Calculated properties

1. NCCN/Mo(110) adsorption system: rev-vdW-DF2 shortest bond from adsorbate N to surface Mo 2.10 Å, shortest bond from adsorbate C to surface Mo 2.21 Å, N-C bond length within the adsorbate 1.35 Å, C-C bond length within the adsorbate 1.46 Å
2. CH3N(ads) on β-Mo2N(001) (Mo/N-term.): rev-vdW-DF2 shortest bond from adsorbate N to surface Mo 2.24 Å, C-H bond length within the adsorbate 1.10 Å, C-N bond length within the adsorbate 1.48 Å